monoclinic gallia, vacancy-assisted diffusion of substitutional carbon on oxygen sites, path: the lowest for long-range travel along one line, charge 0; GGA-PBEsol (remark: a rival form or path lies close; not checked against measurements); lowest principal value of the saddle's elastic dipole less the ground state's orientation average (positive if it expands the crystal) -24.9 eV; middle principal value of the saddle's elastic dipole less the ground state's orientation average (positive if it expands the crystal) -3.6 eV; highest principal value of the saddle's elastic dipole less the ground state's orientation average (positive if it expands the crystal) 8.6 eV
monoclinic HfO2 (P21/c), Fe migration by the interstitial mechanism, path: the lowest for long-range travel within one plane, charge 0; r²SCAN (remark: the supercell may bias an open shell's anisotropy; not checked against measurements); lowest principal value of the saddle's elastic dipole less the ground state's orientation average (positive if it expands the crystal) -2.3 eV; middle principal value of the saddle's elastic dipole less the ground state's orientation average (positive if it expands the crystal) 16.8 eV; highest principal value of the saddle's elastic dipole less the ground state's orientation average (positive if it expands the crystal) 19.2 eV
aluminum nitride, oxygen diffusing interstitially, path: the lowest for long-range travel, charge 0; GGA-PBEsol (remark: not checked against measurements); lowest principal value of the saddle's elastic dipole less the ground state's orientation average (positive if it expands the crystal) -4.7 eV; middle principal value of the saddle's elastic dipole less the ground state's orientation average (positive if it expands the crystal) 1.6 eV; highest principal value of the saddle's elastic dipole less the ground state's orientation average (positive if it expands the crystal) 7.9 eV
germanium, silver diffusing interstitially, path: the lowest for long-range travel, charge +1; r²SCAN (remark: this method missed its lab check); lowest principal value of the saddle's elastic dipole less the ground state's orientation average (positive if it expands the crystal) -1.5 eV; middle principal value of the saddle's elastic dipole less the ground state's orientation average (positive if it expands the crystal) 3.0 eV; highest principal value of the saddle's elastic dipole less the ground state's orientation average (positive if it expands the crystal) 3.0 eV
rocksalt tantalum monocarbide, boron diffusing interstitially, path: the lowest for long-range travel; RPBE (remark: a rival form or path lies close; not checked against measurements); lowest principal value of the saddle's elastic dipole less the ground state's orientation average (positive if it expands the crystal) -4.3 eV; middle principal value of the saddle's elastic dipole less the ground state's orientation average (positive if it expands the crystal) -1.8 eV; highest principal value of the saddle's elastic dipole less the ground state's orientation average (positive if it expands the crystal) 22.6 eV
platinum, vacancy-assisted diffusion of substitutional zirconium on platinum sites, path: the lowest for long-range travel; GGA-PBEsol (remark: a rival form or path lies close; this method missed its lab check); lowest principal value of the saddle's elastic dipole less the ground state's orientation average (positive if it expands the crystal) -1.3 eV; middle principal value of the saddle's elastic dipole less the ground state's orientation average (positive if it expands the crystal) 2.5 eV; highest principal value of the saddle's elastic dipole less the ground state's orientation average (positive if it expands the crystal) 10.3 eV
HfZrO4 (Pc), N migration by the interstitial mechanism, an ordered alloy, path: the lowest for long-range travel along one line, charge +3; r²SCAN (remark: a rival form or path lies close; not checked against measurements); lowest principal value of the saddle's elastic dipole less the ground state's orientation average (positive if it expands the crystal) -13.1 eV; middle principal value of the saddle's elastic dipole less the ground state's orientation average (positive if it expands the crystal) 1.3 eV; highest principal value of the saddle's elastic dipole less the ground state's orientation average (positive if it expands the crystal) 11.2 eV
MnP-type NiSi (Pnma), B migration by the vacancy mechanism, path: the lowest for long-range travel along one line, on Si's site, paired with a vacancy of Si; GGA-PBEsol (remark: a rival form or path lies close; not checked against measurements); lowest principal value of the saddle's elastic dipole less the ground state's orientation average (positive if it expands the crystal) -0.3 eV; middle principal value of the saddle's elastic dipole less the ground state's orientation average (positive if it expands the crystal) 4.6 eV; highest principal value of the saddle's elastic dipole less the ground state's orientation average (positive if it expands the crystal) 6.1 eV
α-aluminium oxide (#167), zirconium diffusing interstitially, path: the lowest for long-range travel along one line, charge +2; GGA-PBEsol (remark: a rival form or path lies close; not checked against measurements); lowest principal value of the saddle's elastic dipole less the ground state's orientation average (positive if it expands the crystal) -2.4 eV; middle principal value of the saddle's elastic dipole less the ground state's orientation average (positive if it expands the crystal) 1.2 eV; highest principal value of the saddle's elastic dipole less the ground state's orientation average (positive if it expands the crystal) 8.9 eV
α-quartz GeO2 (P3121), Cu migration by the interstitial mechanism, path: the lowest for long-range travel along one line, charge +1; GGA-PBEsol (remark: not checked against measurements); lowest principal value of the saddle's elastic dipole less the ground state's orientation average (positive if it expands the crystal) -1.1 eV; middle principal value of the saddle's elastic dipole less the ground state's orientation average (positive if it expands the crystal) 0.4 eV; highest principal value of the saddle's elastic dipole less the ground state's orientation average (positive if it expands the crystal) 1.9 eV
gallium(III) nitride, tungsten diffusing interstitially, path: the lowest for long-range travel within one plane, charge +3; DD-r²SCAN (remark: the supercell may bias an open shell's anisotropy; not checked against measurements); lowest principal value of the saddle's elastic dipole less the ground state's orientation average (positive if it expands the crystal) -6.1 eV; middle principal value of the saddle's elastic dipole less the ground state's orientation average (positive if it expands the crystal) 2.7 eV; highest principal value of the saddle's elastic dipole less the ground state's orientation average (positive if it expands the crystal) 8.7 eV
gallium(III) arsenide, vacancy-assisted diffusion of substitutional zirconium on gallium sites, path: the lowest for long-range travel, charge -2; HSE (remark: a rival form or path lies close; the same calculation in r2SCAN missed its lab check); lowest principal value of the saddle's elastic dipole less the ground state's orientation average (positive if it expands the crystal) -0.6 eV; middle principal value of the saddle's elastic dipole less the ground state's orientation average (positive if it expands the crystal) 4.0 eV; highest principal value of the saddle's elastic dipole less the ground state's orientation average (positive if it expands the crystal) 8.1 eV
C-type scandium(III) oxide, vacancy-assisted diffusion of substitutional carbon on oxygen sites, path: the lowest for long-range travel, charge 0; HSE (remark: a rival form or path lies close; not checked against measurements); lowest principal value of the saddle's elastic dipole less the ground state's orientation average (positive if it expands the crystal) 7.5 eV; middle principal value of the saddle's elastic dipole less the ground state's orientation average (positive if it expands the crystal) 13.0 eV; highest principal value of the saddle's elastic dipole less the ground state's orientation average (positive if it expands the crystal) 20.8 eV
3C-SiC (F-43m), In migration by the interstitial mechanism, path: the lowest for long-range travel, charge +3; HSE (remark: not checked against measurements); lowest principal value of the saddle's elastic dipole less the ground state's orientation average (positive if it expands the crystal) -8.9 eV; middle principal value of the saddle's elastic dipole less the ground state's orientation average (positive if it expands the crystal) -5.0 eV; highest principal value of the saddle's elastic dipole less the ground state's orientation average (positive if it expands the crystal) 22.7 eV
ruthenium metal, vacancy-assisted diffusion of substitutional copper on ruthenium sites, path: the lowest for long-range travel; RPBE (remark: the same calculation in PBEsol missed its lab check); lowest principal value of the saddle's elastic dipole less the ground state's orientation average (positive if it expands the crystal) -1.0 eV; middle principal value of the saddle's elastic dipole less the ground state's orientation average (positive if it expands the crystal) -0.1 eV; highest principal value of the saddle's elastic dipole less the ground state's orientation average (positive if it expands the crystal) 11.0 eV
hcp cobalt, vacancy-assisted diffusion of substitutional germanium on cobalt sites, path: the lowest for long-range travel; RPBE (remark: a rival form or path lies close; this method missed its lab check); lowest principal value of the saddle's elastic dipole less the ground state's orientation average (positive if it expands the crystal) -1.8 eV; middle principal value of the saddle's elastic dipole less the ground state's orientation average (positive if it expands the crystal) 2.3 eV; highest principal value of the saddle's elastic dipole less the ground state's orientation average (positive if it expands the crystal) 6.3 eV